Na2TlBO3 (Pmmn) by DFT-r2SCAN => distance between the nearest boron and oxygen atoms 1.38 Å, distance between the nearest sodium and oxygen atoms 2.31 Å, distance between the nearest thallium and oxygen atoms 2.69 Å
Sr6Bi2ON (Fm-3m) by r2SCAN+rVV10 => mean Sr Bader volume 20.6 Å^3, mean Bi Bader volume 57.2 Å^3, mean O Bader volume 17.6 Å^3, mean N Bader volume 20.1 Å^3